crystal	symmetry	case	functional	remark	result
Ta5Cr4	I4/mmm	-	PBEsol+DMFT	-	largest screened d-shell local moment in the paramagnetic phase 0.183 Bohr magnetons; largest instantaneous d-shell magnetic moment 1.912 Bohr magnetons; quasiparticle mass enhancement 1.164
Lu4CTe3	Cmmm	-	DFT (PBEsol)	-	mean atomic volume 23.6 Å³ per atom
Ge2SnSSe2	C2	-	DFT-LDA	-	mean atomic volume 22.1 Å³ per atom
Nb2Fe3Sn2	R3m	-	BEEF-vdW	-	conduction-band effective mass 0.39 m_0
trigonal Gd2CN2O2	P-3m1, #164	-0.75% (0001) biaxial strain	r2SCAN meta-GGA	-	direction-averaged hole mass mh (harmonic mean) 3.374 m_0; max. atomic spin moment ms 6.911 Bohr magnetons; E_strained − E_unstrained 1.070 meV per atom; average of the two in-plane principal stresses (tension taken as positive) -1.589 GPa
tetragonal AgNa2LiO2	I4/mmm, #139	-	HSE06 hybrid DFT	doubtful: it includes the strain energy of another functional's geometry	formation enthalpy -1.10 eV/atom
tetragonal BiSn3	I-42d, #122	-	r2SCAN meta-GGA	-	calculated bandgap energy 0.00 eV
monoclinic Ti2Mg2SrO7	Cm, #8	ordered Cm structure with 50% unlike-atom pairs	AM05	doubtful: it includes the strain energy of another functional's geometry	energy difference ΔE with respect to the Imm2 ordered configuration 90.73 meV per atom
Ru3CuAl6	P3m1	-	MACE-MPA-0 (machine-learned potential)	-	mean atomic volume 15.6 Å³ per atom
monoclinic Ni6Mn2Co	C2/m, #12	-	DFT (PBEsol)	-	mean atomic volume 10.7 Å³ per atom
AuAlS2	I-42d	-	HSE06 hybrid DFT	-	conduction-band effective mass 0.20 m_0
monoclinic Pb4SSe2Te	C2/m, #12	+1.5% (001) biaxial strain	DFT (PBEsol)	-	mean atomic volume 29.4 Å³ per atom